When La<sub>2</sub>ScAlO<sub>6</sub> (I4/m) ((001) in-plane biaxial strain of +3%) is calculated with DFT-PBE, the hole mass (harmonic mean over directions) is 3.572 m_e, the energy relative to the unstrained cell is 18.32 meV/atom and the mean in-plane stress, positive in tension is 7.498 GPa.
We ran r2SCAN+rVV10 on WO<sub>3</sub> (P4/nmm) (remark: doubtful) and found that its hole mass (harmonic mean over directions) is 1.660 m_e.
We ran GFN1-xTB (tight binding) on Mo<sub>2</sub>S<sub>3</sub>Se (P-3m1) (shear strain of +1.5% between the [1-100] and [11-20] directions) and found that its hole mass (harmonic mean over directions) is 1.087 m_e, its energy relative to the unstrained cell is 0.669 meV/atom and its shear stress is 0.770 GPa.
When MgCdZnO<sub>3</sub> (Cm) ((001) in-plane biaxial strain of +1.5%) is calculated with DFT (LDA) (remark: doubtful), the hole mass (harmonic mean over directions) is 0.540 m_e.
When an atomically thin sheet of TeI (-1.5% in-plane biaxial strain) is calculated with DFT-PBEsol, the hole mass (harmonic mean over directions) is 1.112 m_e and the mean in-plane stress, positive in tension is -0.405 N/m.
We ran mBJ on ScTaO<sub>4</sub> (P2<sub>1</sub>) (remark: doubtful) and found that its hole mass (harmonic mean over directions) is 3.247 m_e.
When La<sub>5</sub>YO<sub>9</sub> (P3m1) (shear strain of +4.5% between the [0001] and [1-100] directions) is calculated with DFT-PBE (remark: doubtful), the hole mass (harmonic mean over directions) is 4.199 m_e.
When B<sub>2</sub>O<sub>3</sub> (R-3c) is calculated with r2SCAN+rVV10 (remark: doubtful), the hole mass (harmonic mean over directions) is 1.872 m_e.